Computed values

With r²SCAN+rVV10, we obtain for the reaction WCl5 → WCl4* + Cl* (dissociative adsorption) on bare m-HfO2(-111) (1.31 nm² surface cell) a Bader charge of the reacting Hf atom at the transition state of 2.70 e, a Bader charge of the reacting O atom at the transition state of -1.11 e, a Bader charge of the reacting W atom at the transition state of 2.40 e and a Bader charge of the reacting Cl atom at the transition state of -0.68 e.